amorphous SiO2 surface bearing 4.1 OH groups per nm², reaction O-H* + Ru(EtCp)2 → O-Ru(EtCp)* + EtCpH (Ru(EtCp)2 = bis(ethylcyclopentadienyl)ruthenium) at a full inhibitor layer of (diethylamino)trimethylsilane (bound by SiMe3(NEt2) + H* → SiC3H9* + C4H11N; 2.8 per nm²), 1.45 nm² periodic slab, gas held at 10 Pa
functional: transition-state theory on optB88-vdW//r2SCAN+rVV10
remark: not checked against measurements; from a constrained structure, not a true saddle; one patch of a glass that a learned potential made; the final products' energy is unknown; the slab has a lower form; with estimated vibrations
log10(r_net / s⁻¹) per site at 150 °C, competing reactions neglected: -58.9
log10(r_net / s⁻¹) per site at 250 °C, competing reactions neglected: -48.2
log10(r_net / s⁻¹) per site at 350 °C, competing reactions neglected: -41.0

gas-phase ion-pair formation e⁻ + MePO3H2 → PO(OH)2⁻ + CH3⁺ + e⁻, parent molecule: methylphosphonic acid
functional: B2GP-PLYP-D3(BJ)//ωB97X-D3(BJ)
remark: not checked against measurements
0 K thermochemical threshold energy: 11.33 eV

elementary step Rh(CH2CHCH2)3* → Rh(CH2CHCH2)2(CH2CHCH)* + H* at the Al/Rh-terminated (110) surface of RhAl
functional: rev-vdW-DF2
remark: this method missed its lab check; the barrier may be too low, as DFT didn't follow the whole path
activation barrier relative to the adsorbed reactant: 0.57 eV
apparent activation energy relative to the gas-phase reactant: -0.23 eV

Ge(SiH3)(OH)2-SiH3 + HO2⁻ reaction in aqueous solution (Ge–Si bond oxidation, SiGe cluster model), extra explicit H2O: 2, etchant: 1 mol/L, reaction type: multistep oxidation
functional: ωB97M-V/C-PCM//B3LYP-D4
remark: this method missed its lab check; another path, with a much lower barrier, may be taken instead; ωB97M-V's barriers for Ge and SiGe are far above those from measured etch rates
Gibbs free energy barrier at 25 °C (largest rise from the reactants or any preceding minimum): 43.7 kJ/mol
log10(k_Eyring/s⁻¹) per bond at 25 °C with 1 mol/L etchant: 5.1

polycrystalline fcc Cu interconnect line with no liner, trench AR 2, 295 K, non-specular walls, grains one line-width long
functional: r2SCAN + a Boltzmann-Landauer line model
remark: not checked against measurements; some of the line model's inputs missed their lab checks; the grain boundaries' resistance may not be converged; the grain boundaries' resistance may depend on the cell
interconnect line resistance per unit length, trench width 8 nm: 779 Ω/μm
interconnect line resistance per unit length, trench width 10 nm: 416 Ω/μm
interconnect line resistance per unit length, trench width 15 nm: 135 Ω/μm
interconnect line resistance per unit length, trench width 20 nm: 62.1 Ω/μm
interconnect line resistance per unit length, trench width 50 nm: 5.89 Ω/μm

the reaction RuCl2(CO)3* + Al* → RuCl(CO)3* + AlCl* on Al-terminated RuAl(100)
functional: RPBE//rev-vdW-DF2
remark: a lower minimum lies just before the saddle
activation barrier with respect to the separately adsorbed reactants: 0.26 eV

wurtzite ZnO [P63mc]
functional: optB88-vdW//rev-vdW-DF2
remark: not checked against measurements; has imaginary modes
ΔG_f(200 °C) from Zn(s) and O2(g, 1 bar), harmonic approximation: -1.371 eV per atom
ΔG_f(300 °C) from Zn(s) and O2(g, 1 bar), harmonic approximation: -1.321 eV per atom
ΔG_f(400 °C) from Zn(s) and O2(g, 1 bar), harmonic approximation: -1.271 eV per atom

gallium arsenide (GaAs) [F-43m, No. 216], N solute atom at an As lattice site, coherent TB on (111),, rotational twin, q = 0, referenced to the corresponding bulk site
functional: PBEsol on rescaled r2SCAN geometries (VASP)
remark: not checked against measurements
relative energy of the site with local hexagonal stacking 1.2 Å from the fault midplane on the cation-face side: 0.004 eV
E_site (cubic stacking, 2.1 Å from the fault midplane toward the anion face): 0.009 eV
segregation energy in a cubic-stacked layer 4.5 Å from the fault centre towards the cation face: 0.004 eV

amorphous HfO2 with 6.7 OH per nm², reaction O-H* + Hf(MeCp)2Me(OMe) → O-Hf(MeCp)2(OMe)* + CH4 (Hf(MeCp)2Me(OMe) = methoxo(methyl)bis(methylcyclopentadienyl)hafnium) at a full inhibitor layer of bis(dimethylamino)dimethylsilane (bound by SiMe2(NMe2)2 + H* → SiC4H12N* + C2H7N; 1.7 per nm²), 1.19 nm² cell
functional: r2SCAN+rVV10
remark: a surface atom is drawn up, over an unknown barrier; an unconfirmed saddle; one patch of a glass that a learned potential made
Bader partial charge on the reacting O atom in the transition-state structure: -1.30 e
Bader partial charge on the reacting H atom in the transition-state structure: 0.46 e
Bader partial charge on the reacting Hf atom in the transition-state structure: 2.37 e
Bader partial charge on the reacting C atom in the transition-state structure: -0.46 e

AlN(0001) with NH3 adsorbed on a quarter of the first-layer Al atoms and NH2 on all the others, Cl atom (bonded to Hf; accepting an H bond from N; one of 4 alike) of intact adsorbed HfCl4, surface coverage 1.00 nm⁻²
functional: PBEsol ΔSCF on r2SCAN+rVV10 geometries
remark: not checked against measurements; the slab has an unscreened polarization field
Cl 2p3/2 XPS chemical shift referenced to the Cl atom bonded to Hf in the free HfCl4 molecule: -4.53 eV

amorphous In-Ga-Zn oxide (In:Ga:Zn = 4:1:1), In atom (with a share of the trapped electrons; neighbours O at 2.21, 2.28, 2.32, 2.33 and 2.36 Å; nearest metal Ga at 3.23 Å; 1.97 Å from the defect) at an O vacancy (charge 0; the missing O was bonded to 3 In and 1 Zn; nearest metals In at 1.9 Å, In at 2.0 Å, In at 2.4 Å, Zn at 2.7 Å and Ga at 3.6 Å)
functional: r2SCAN ΔSCF
remark: not checked against measurements; a learned potential made the glass; it may ionize in a larger cell
indium 3d core-level binding energy minus its mean value in the film without defects: -0.45 eV

bimolecular gas-phase exchange MoCl4 + SiH2Cl2 → MoHCl3 + SiHCl3
functional: PBE0-D3(BJ)//ωB97X-D3(BJ)
remark: not checked against measurements
reaction enthalpy ΔH_r (298 K): 13.2 kJ/mol